Computed values

SeZn [P4₂/mnm, no. 136], +1.5% (100) biaxial strain, out-of-plane dimension fixed by Stillinger-Weber (force field) => energy relative to the unstrained cell 6.003 meV/atom, mean in-plane stress, positive in tension 2.480 GPa
SeSiZn [P3m1, no. 156] by PET-MAD-S 1.6 (machine-learned potential) => lowest optical phonon at the zone centre (negative if imaginary) 37.40 cm⁻¹
CoSiTa [F4̄3m, no. 216] by r2SCAN+rVV10 => calculated band gap 1.4 eV
Cl₆Fr₂GaK [Fm3̄m, no. 225] by PET-MAD-S 1.6 (machine-learned potential) => longitudinal speed of sound in a polycrystal 3.028 km/s, transverse speed of sound in a polycrystal 1.660 km/s, elastic Debye temperature 175.7 K